r2SCAN gives famatinite Cu3SbS4 [I-42m] a magnetic moment of 0.00 μ_B/atom.
vdW-DF3-opt2 predicts that Sr₂Sb [R3̄m, No. 166] has a magnetic moment of 0.00 μ_B/atom.
r2SCAN gives SnZnPt [F4̄3m, No. 216] a magnetic moment of 0.00 μ_B/atom.
r²SCAN+rVV10 gives Sn₂RuMg [Cmcm, No. 63] (remark: the magnetic order is undecided) a magnetic moment of 0.05 μ_B/atom.
r²SCAN+rVV10 gives Sn₇HfCd₈Cu₁₆Te₃₂ [I4̄2m, No. 121] a magnetic moment of 0.00 μ_B/atom.
HSE06+D3 predicts that ZnLiI₃ [Cmc2₁, No. 36] has a magnetic moment of 0.00 μ_B/atom.
PBEsol gives Ti6GaSn [P-6m2] a magnetic moment of 0.00 μ_B/atom.
r2SCAN predicts that WGa₁₅Cu₁₆Se₂₄S₈ [P1, No. 1] (remark: the magnetic order is undecided) has a magnetic moment of 0.02 μ_B/atom.
HSE06 predicts that BiGa₈As₇ [F4̄3m, No. 216] has a magnetic moment of 0.00 μ_B/atom.
r2SCAN predicts that NaCl-type thulium bismuthide (remark: 4f moments left out) has a magnetic moment of 0.00 μ_B/atom.
r²SCAN+rVV10 gives beta′-arsenic tritelluride a magnetic moment of 0.00 μ_B/atom.
HSE06 predicts that CuYBaS₃ [Cmcm, No. 63] has a magnetic moment of 0.00 μ_B/atom.
r2SCAN predicts that ZrBi₃Ge₆O₁₈ [P3, No. 143] has a magnetic moment of 0.00 μ_B/atom.
r2SCAN gives Gd11Ni4In9 [Cmmm] (remark: the magnetic order is undecided) a magnetic moment of 0.96 μ_B/atom.
optB86b-vdW predicts that SnBi₂Se₄ [R3̄m, No. 166] has a magnetic moment of 0.00 μ_B/atom.
r2SCAN gives Zn₂CuRu [Fm3̄m, No. 225] a magnetic moment of 0.00 μ_B/atom.
r²SCAN+rVV10 gives perovskite barium zirconium sulfide a magnetic moment of 0.00 μ_B/atom.
r²SCAN+U gives Ba7W16AsO48 [P1] (remark: the magnetic order is undecided) a magnetic moment of 0.24 μ_B/atom.
r²SCAN+rVV10 gives Bi₂SbTe [R3̄m, No. 166] a magnetic moment of 0.00 μ_B/atom.
r2SCAN predicts that AgCuHgSiS4 [Pc] has a magnetic moment of 0.00 μ_B/atom.
HSE06+D3 predicts that PbSb₂Te₄ [R3̄m, No. 166] has a magnetic moment of 0.00 μ_B/atom.
r²SCANh gives CdCu₂SiSe₃S [Cm, No. 8] a magnetic moment of 0.00 μ_B/atom.
rev-vdW-DF2 gives WSi15F64 [P-43m] (remark: the magnetic order is undecided) a magnetic moment of 0.03 μ_B/atom.
r2SCAN gives Sn₂Mg₄La [P4₂/mnm, No. 136] a magnetic moment of 0.00 μ_B/atom.
r²SCAN+rVV10 gives Ta₂FeS₆ [P3̄1m, No. 162] (remark: the magnetic order is undecided) a magnetic moment of 0.00 μ_B/atom.
r2SCAN gives ScRuIn [I4mm] a magnetic moment of 0.00 μ_B/atom.
r2SCAN gives Fe15RuPt40 [P1] a magnetic moment of 1.19 μ_B/atom.
r2SCAN predicts that Th3Ni3Ge4 [I-43d] has a magnetic moment of 0.00 μ_B/atom.
HSEsol gives Ca5Pb2GaBr16 [Cm] a magnetic moment of 0.00 μ_B/atom.
r2SCAN gives CdIn2GeAs4 [I-42m] a magnetic moment of 0.00 μ_B/atom.
r2SCAN predicts that Co₄ThNd [Pmmm, No. 47] (remark: 4f moments left out) has a magnetic moment of 0.00 μ_B/atom.
HSE06 predicts that Na2CdSnS4 [Pmn21] has a magnetic moment of 0.00 μ_B/atom.